amorphous InGaZnO4 (cooled at 270 K/ps), Ga atom (bonded to 5 O; 3.83 Å from the defect) at an O vacancy (charge 0; the missing O was bonded to 1 In, 2 Ga and 1 Zn; nearest metals In at 1.2 Å, Ga at 1.7 Å, Ga at 2.3 Å, Zn at 2.6 Å and In at 3.6 Å)
functional: r2SCAN
remark: such values missed their lab check; a learned potential made the glass
quadrupole coupling C_Q of ⁷¹Ga: 14.8 MHz
field-gradient asymmetry η: 0.88